DFT results

crystal & method & remark & log10(k$_{des}$/s⁻¹) at 200 °C & log10(k$_{des}$/s⁻¹) at 300 °C & log10(k$_{des}$/s⁻¹) at 400 °C \\
\hline
adsorbed I atom on Co(0001) & detailed balance with unit sticking on RPBE//rev-vdW-DF2 & the same calculation in rev-vdW-DF2 missed its lab check on binding energies & -13.0 & -8.3 & -5.0 \\
Al(CH$_3$)F$_2$(ads) on W(110) & detailed balance with unit sticking on rev-vdW-DF2 & this method missed its lab check on binding energies; some starts fell apart, so it may be short-lived & -1.7 & 1.6 & 3.8 \\